Computed values

Crystal  Symmetry  Theory  Incompressibility [GPa]
low-temperature clinopyroxene LiVSi₂O₆  -  r²SCAN+U  103
Ca3MoN3  P63/m  r2SCAN meta-GGA  51
Am₂OCl₈  #71  r²SCAN+rVV10  14
MgPd₂Sn₂  #59  r2SCAN meta-GGA  99
V₆NiSb  #200  r2SCAN meta-GGA  189
MnRh₂IrO₈  #65  r²SCAN+U  257
Y4CuGa3  P4/mmm  r2SCAN meta-GGA  72
AgIn2F7  R-3m  r2SCAN meta-GGA  92
NbPdAu  #62  r2SCAN meta-GGA  205
AgAu9In2  P4/mmm  r2SCAN meta-GGA  132
CeAuBi2  P4/nmm  r²SCAN+rVV10  65
BiIn₃Te₄  #139  r²SCAN+rVV10  47
HfMnGa₅  #123  r2SCAN meta-GGA  97
AgAuGa₂O₄  #187  r2SCAN meta-GGA  169
La2In3Al2  C2/m  r2SCAN meta-GGA  59
Ti₄Sn₂C  #139  r2SCAN meta-GGA  119
V3CrGa2C2  P3m1  r2SCAN meta-GGA  169
BiMgO₂F  #99  r2SCAN meta-GGA  65
InSbO4  I41md  r2SCAN meta-GGA  187
Sc₃GaO₆  #36  r2SCAN meta-GGA  173
ZrCo₂Al₅  #139  r2SCAN meta-GGA  132
Mg₁₄AgAl  #123  r2SCAN meta-GGA  44
ZrTaCo₄  #216  r2SCAN meta-GGA  199
Ti₂AlB₆  #191  r2SCAN meta-GGA  234
Sc₅Sn₃S  #193  r2SCAN meta-GGA  83
C₂₆H₂₂N₄O₁₀Zn₂  #2  r²SCAN+rVV10  23
CaCuGe  Pnma  r2SCAN meta-GGA  69
YMg₃Zn₈  #160  r2SCAN meta-GGA  74
Ti₂TeS₆  #12  r²SCAN+rVV10  37
ZrFe₄Ge₂  #58  r2SCAN meta-GGA  146
VRuPt2  P4/mmm  r2SCAN meta-GGA  266
Hf6PtTe2  P-62m  r2SCAN meta-GGA  136